Calculations on MgBaO₂ [Pnma] with r²SCAN yield a net magnetic moment of 0.00 μB/atom. Calculations on BaSO4 [I-42m] with r²SCAN yield a net magnetic moment of 0.00 μB/atom. With r²SCAN, we obtain for VRuYO₆ [Pna2₁] a net magnetic moment of 0.00 μB/atom. Calculations on WSb₂Se₅ [P1] with r²SCAN+rVV10 yield a net magnetic moment of 0.00 μB/atom.